With r²SCAN on r²SCAN+rVV10 geometries, we obtain for an O atom (in Cl4HOSi2; bonded to H and Si; donating an H bond to O) of the adsorbed product of the step O-Si(SiCl3)Cl2* + H2O → O-Si(SiCl3)Cl(OH)* + HCl (earlier: Si2Cl6 binds at O-H and loses Cl as HCl; SiCl3 = trichlorosilyl) on amorphous SiO2 with 4.1 OH per nm² (coverage 0.69 per nm²) (remark: one small patch, and a learned potential made the glass; the surface is metastable, as it has a lower form; the product may have lower forms) an initial-state Bader charge of O (no core hole) of -1.50 e, an atoms-in-molecules (AIM) charge on O with the core vacancy present and its charge counted of -0.88 e and an adsorbate's uptake of Bader electrons in response to core ionisation (overstates the charge transfer) of 0.12.